{"compound": "O vacancy with 2 N in place of 2 O beside it near the interface of monoclinic HfO2(001) on amorphous SiO2", "system": "defect depth 0.7 Å from interface 1, host m-HfO2", "method": "HSE06 hybrid DFT", "remark": "one site in one model; involves a charge at which two N have bonded as N2 or its anion; the defect moves or rebonds away from this site; this method missed its lab check", "trap energy above the monoclinic HfO2 valence band, +6/+5 transition [eV]": 0.48}